DFT results

r2SCAN+rVV10 run on rock-salt LiI, (110)-oriented surface, t_film = 6.3 Å finished: EA = 2.0 eV; vs measured: LiI (Fm-3m): electron affinity = 1.4 eV